DFT results

| compound | space group | case | functional | mean electron mass [electron masses] |
|---|---|---|---|---|
| BiGaIn2S6 | R3 | - | DFT-PBE | 0.80 |
| BrClLi6O2 | P4/mmm | +1% biaxial strain in the (001) plane | DFT-PBEsol | 0.42 |